r²SCAN+D3(BJ) run on Ba₂LaNbO₆ [C2/m, monoclinic], +2% uniaxial strain along [010], other dimensions held finished: E_strained − E_unstrained = 3.947 meV/atom, applied uniaxial stress (σ > 0 for tension) = 3.873 GPa
SOGGA run on Ba₂Rh₄Ge₂AsP [Amm2, orthorhombic] finished: formation energy = -0.86 eV atom⁻¹
PBEsol+DMFT run on Ti₂InC [P6₃/mmc, hexagonal], -1.5% uniaxial strain along [0001] finished: largest persistent d-electron local moment in the paramagnet = 0.066 μB, maximum short-time (τ = 0) d-shell moment = 1.557 μB, quasi-particle mass in units of the bare band mass = 1.114
rVV10 run on TlTeH [P1̄, triclinic] (remark: without LO-TO splitting) finished: maximum zone-center phonon frequency (no LO-TO splitting) = 4195 cm-1